Calculations on magnetite (ferrosoferric oxide) with rVV10 yield a net spin moment of 0.57 Bohr magnetons per atom. In experiments on it, the saturation moment per atom is 0.586 μB (magnetite, 0 K).

Calculations on ZnSO4·7H2O (space group P212121) with r2SCAN0 yield a mean atomic volume of 8.8 Å^3/atom.